(V_N + O) near the interface of Al0.25Ga0.75N(0001) with overlying Al2O3, Al2O3/Al0.25Ga0.75N interface 1, gallium-polar (0001) orientation of the Al0.25Ga0.75N, 1.5 Å into the Al0.25Ga0.75N
functional: HSE06 hybrid DFT
remark: one site in one model; a metastable level; this method missed its lab check
(0/-1) charge transition level above the VBM of Al0.25Ga0.75N: 3.55 eV

Ga-site vacancy close to the interface of SiO2 on the polar Al0.25Ga0.75N faces, d = 3.9 Å from interface 2 into Al0.25Ga0.75N, (000-1) N-face of Al0.25Ga0.75N abutting SiO2, NN: 4 N
functional: r2SCAN meta-GGA
remark: one site in one model; the defect moves or rebonds away from this site; the same calculation in HSE06 missed its lab check
(+2/0) charge transition level above the VBM of Al0.25Ga0.75N: 0.62 eV

an N dangling bond (backed by two Si) with O in place of the N near the interface of Si3N4 on the polar faces of Al0.25Ga0.75N, 1.8 Å into the amorphous Si3N4 from interface 2, the N face, (000-1), of Al0.25Ga0.75N against Si3N4
functional: HISS
remark: one site in one model; the defect moves or rebonds away from this site; the same calculation in HSE06 missed its lab check
(0/-2) charge transition level above the VBM of Al0.25Ga0.75N: 4.21 eV